Simulation summary

sapphire (aluminum oxide), point defect Cu_i, charge +3, spin 1, about S6 symmetry by DD-PBE0 on HSE06 geometries => integrated spin density summed over all Al sites -0.01 electrons, integrated spin density summed over all Cu sites 1.04 electrons, integrated spin density summed over all O sites 0.97 electrons